Simulation summary

Within r²SCAN, the recoil ejection of AlH from the surface of clean Al(111) surface after addition of 10.9 H/nm² (AlH kicked as a whole normal to and out of the surface, 3 Al-Al and 3 Al-H bonds to the surface, Al lying 1.58 Å below the top atom, 0.83 nm² lateral cell, 0 K) is found to have a pre-recoil average Bader net charge of the hydrogen atoms bonded to it of -0.82 e.